Simulation summary

We ran r2SCAN on orthorhombic Ca₂Cu₃O₅ (space group Cmmm, no. 65) and found that its shear modulus μ is 56.0 GPa, its modulus of elasticity in tension is 147 GPa, its Poisson's ratio is 0.31, its density ρ is 4.96 g/cc, its incompressibility K is 112 GPa and its Ranganathan–Ostoja-Starzewski anisotropy index is 5.5.

When trigonal Ga₂InPd₂Sr (space group P-3m1, no. 164) is calculated with r2SCAN, the magnitude of e²qQ/h at the Pd site is 14.0 MHz, the position of the highest-frequency peak in the palladium NQR spectrum is 4.21 MHz, the zz component of the In electric-field-gradient tensor in its principal axis system is 9.04 ×10²¹ V/m², the EFG asymmetry (In) is 0.00, the magnitude of e²qQ/h at the In site is 169 MHz and the position of the highest-frequency peak in the indium NQR spectrum is 28.1 MHz.

When orthorhombic Pd₃Pt₄Rh (space group Immm, no. 71) is calculated with r2SCAN, the real part ε1 of the complex permittivity for 633 nm light is -25 and the ε″(633 nm) is 17.

We ran r2SCAN on BaPd2Al (space group R-3m) and found that its resistivity–mean free path product along the worst axis is 36.3 ×10⁻¹⁶ Ω m².

When orthorhombic CoSnTm (space group Pnma, no. 62) is calculated with r2SCAN, the mean Bader effective charge QB of Tm is 1.51 e, the mean Bader effective charge QB of Co is -0.61 e and the mean Bader effective charge QB of Sn is -0.90 e.

We ran r2SCAN on NbVW (space group Imma) and found that its N_4d(EF) of Nb in states/(eV·Nb atom) is 0.33, its N_3d(EF) of V in states/(eV·V atom) is 0.60 and its N_5d(EF) of W in states/(eV·W atom) is 0.28.

When tetragonal ordered Ta₁.₅Nb₀.₅W (space group P4/mmm, no. 123) is calculated with r2SCAN, the atomic volume is 17 Å3/atom.

When Ba2CuZn6Ga (space group R-3m) is calculated with r2SCAN, the N_5d(EF) of Ba in states/(eV·Ba atom) is 0.82, the N_3d(EF) of Cu in states/(eV·Cu atom) is 0.081, the N_3d(EF) of Zn in states/(eV·Zn atom) is 0.009, the N_4s(EF) of Ga in states/(eV·Ga atom) is 0.015 and the N_4p(EF) of Ga in states/(eV·Ga atom) is 0.56.

When orthorhombic Ag₂F₇Hg₂Rb (space group Immm, no. 71) is calculated with r2SCAN, the electron effective mass for density of states calculations is 0.42 m_0, the effective DOS Nc (T = 300 K) is 6.7e+18 cm⁻³, the splitting between the lowest and second-lowest conduction bands is 1.76 eV, the hole effective mass mp* is 2.0 m_0, the mh* (DOS) is 6.0 m_0 and the effective density of states in the valence band at 300 K is 3.7e+20 cm⁻³.

We ran r2SCAN on tetragonal Ge₃Ir₄La₂Nb (space group P-4m2, no. 115) and found that its Ir 5d PDOS per atom integrated over occupied states is 8.0, its occupied Ir 5d band centre relative to EF is -3.13 eV, its Ge 4s PDOS per atom integrated over occupied states is 1.4, its occupied Ge 4s band centre relative to EF is -9.57 eV, its Ge 4p PDOS per atom integrated over occupied states is 2.9 and its occupied Ge 4p band centre relative to EF is -3.95 eV.

We ran r2SCAN on tetragonal HfSc₂Zn₅ (space group I4/mmm, no. 139) and found that its Sc magnetic moment is 0.17 Bohr magnetons.

We ran r2SCAN on ZrIrSn (space group P-62m) and found that its zz component of the Zr electric-field-gradient tensor in its principal axis system is -3.72 ×10²¹ V/m², its EFG asymmetry (Zr) is 0.76, its magnitude of e²qQ/h at the Zr site is 15.8 MHz, its position of the highest-frequency peak in the zirconium NQR spectrum is 4.35 MHz, its zz component of the Sn electric-field-gradient tensor in its principal axis system is -3.66 ×10²¹ V/m² and its EFG asymmetry (Sn) is 0.03.